Formula, Symmetry, System, Functional, Remark, Result
(10-10) Pt2CoRh surface, R-3m, 7.8 Å film, PBEsol, -, net magnetic moment 0.61 μB/atom
Fe2Ca2P2CN, Imma, -, PBEsol, -, volume 13.5 Å³/atom
SnZrO3, R-3, "neutral Sn vacancy, 40-atom cell", rVV10, -, computed widest gap near the Fermi level 2.460 eV; computed gap between filled and empty levels 0.028 eV
GaZnCu6, P-6m2, -, r2SCAN+SOC, -, density of states within about 0.4 eV of the Fermi level 0.284 states/eV per atom
NaIBr3, P-1, "bromine-site sulfur (3-fold site), 1 in 18", r2SCAN, -, net spin moment of the cell 1 μB; largest spin moment on one atom 0.337 μB
InY2LaO, P4/mmm, "neutral oxygen vacancy defect, 30-atom cell", HSE06, -, density of states within about 0.4 eV of the Fermi level 0.562 states/eV per atom
SnSc6Mg, P-6m2, -, PET-OMat-S (machine-learned potential), -, shear modulus (Hill average) 33.83 GPa; Young's modulus (Hill average) 84.39 GPa; elastic constant C11 97.35 GPa; elastic constant C12 36.72 GPa; elastic constant C13 32.75 GPa; elastic constant C33 101.7 GPa
Cd3ZnS3Se, Cm, "Cu substituting for Zn, 1 in 4", PBEsol, -, substitution energy 1.69 eV
Ni2MoSi3, Pmc21, "molybdenum-site vanadium, 1 in 4", HSE06, -, density of states within about 0.4 eV of the Fermi level 0.183 states/eV per atom
AlZn3Sc4, R-3m, -, PBEsol, -, lowest optical phonon at the zone centre (negative if imaginary) 97.99 cm⁻¹
CuCo4Ta, F-43m, "copper-site gold, 1 in 4", HSE06, doubtful: it includes the strain energy of another functional's geometry, substitution energy -0.78 eV
GeSi4C2, Cm, "neutral silicon vacancy defect (site 1 of 8), 42-atom cell", PBEsol, -, density of states within about 0.4 eV of the Fermi level 0.191 states/eV per atom